First-principles data

Crystal; Symmetry; Case; Functional; Remark; Result
Pr5Si2O8(SeO3)3F; P-1; Mg on Pr's site, site 2i at 0.31 0.92 0.14, in the growth that favours it most; r2SCAN with HSE06 band edges; -; formation energy with Fermi level in mid gap 0.84 eV
Cu2MgS4Si; I-42m; Si_Mg center; r2SCAN with HSE06 band edges; -; "zero phonon line (electron capture at charge +1) 1.81 eV; relaxation energy (electron capture at charge +1) 0.60 eV; mean phonon energy (electron capture at charge +1) 35 meV; lower bound on the Huang Rhys factor (electron capture at charge +1) 17.2; classical barrier to nonradiative capture (electron capture at charge +1) 0.61 eV; emission peak if radiative (electron capture at charge +1) 1.21 eV"
Ca6Sb3P; P21/c; (10-1) surface, ending in Ca over Ca and Ca, from the bulk band edges; HSE; -; ionization energy 3.76 eV
cadmium beryllium telluride Cd3BeTe4; I-42m; Be_i center, under the most favorable growth conditions for the defect; r2SCAN+rVV10 with HSE06 band edges; further charges may be stable; "formation energy with Fermi level at valence band top (charge +2) 0.06 eV; formation energy with Fermi level at valence band top (charge +1) 1.70 eV; formation energy with Fermi level at valence band top (charge 0) 3.19 eV"
CaPd5P2; Immm; neutral Ca vacancy, Ca-rich; r²SCAN; -; formation energy 3.65 eV
AgAsO5Sn; C2/c; small electron polaron; r²SCAN; no self-trapped carrier was found; trapping energy 0.00 eV
germanium antimonide; P-3m1; -; r2SCAN+rVV10; -; formation energy 0.10 eV per atom
europium silicide EuSi6; Cmcm; (100) face, EuSi6 termination above EuSi6; r²SCAN; -; work function 4.08 eV
Cu2GeHgSTe3; Cm; -; r2SCAN+rVV10; -; formation energy -0.17 eV per atom
(10-10) intermetallic HfNiGa surface; P-62m; HfNiGa termination above Ga and, on the other side, Ga termination above Ni; r²SCAN; -; "mean surface energy 2.24 J/m²; mean tensile surface stress averaged over directions 2.0 N/m"
wurtzite BeO; P63mc; B on Be's site next to a vacancy of Be; r²SCAN; "some electrons of B_Be–v_Be(-5) may be the host's own; B_Be–v_Be(-5) may not be converged"; metastable transition level above valence band (-4/-5) 8.41 eV
(011) intermetallic Y4Rh3Zn surface; Pmmm; a half-occupied layer of YZn termination above YRh; r²SCAN; -; work function 3.23 eV
Al2As2Ga2O9; Pbam; Er_As center; r2SCAN with HSE06 band edges; -; emission width at 300 K (hole capture at charge -2) 0.74 eV
(100) ClO4Sb3 surface; P2/c; a half-occupied layer of Cl termination above Sb; r²SCAN; -; tensile surface stress averaged over directions 0.3 N/m
Mg3BN3; P63/mmc; C on N's site, site 4e at 0 0 0.08, in the growth that favours it most; r2SCAN with HSE06 band edges; further charges may be stable; formation energy with Fermi level in mid gap 1.32 eV
cassiterite (stannic oxide); -; F_O-Ta_Sn; HSE; -; binding energy (positive if they attract) (F_O(+1) + Ta_Sn(+1) → F_O–Ta_Sn(+2)) -0.37 eV